First-principles data

La2Bi [I4/mmm] (+0.75% biaxial strain in the (001) plane) was studied in MACE-MPA-0 (machine-learned potential), where its energy difference ΔE with respect to the unstrained lattice equals 0.969 meV atom⁻¹ and its ⟨σ_∥⟩ (tension positive) equals 0.590 GPa.

HgZnSSe [P3m1] was studied in PBEsol, where its mean atomic volume equals 23.9 A^3/atom.

Within PBEsol, Pb2TiTaO6 [P4/mmm] (-1% uniaxial strain along [100]) is found to have a unit cell dimension c of 8.008 angstrom, a density ρ of 9.707 g cm⁻³, a mean nearest-neighbour (NN) spacing of 2.126 angstrom, a shortest Pb–neighbor distance in the first coordination shell of 2.682 angstrom, a largest Pb–ligand distance in the first coordination shell of 2.965 angstrom and a ⟨ε_⊥⟩ of 0.255 %.

Within PET-MAD-S 1.6 (machine-learned potential), Ga2AlP2Sb [I-4m2] (remark: without LO-TO splitting) is found to have a highest Γ-point phonon frequency of 413 cm^-1.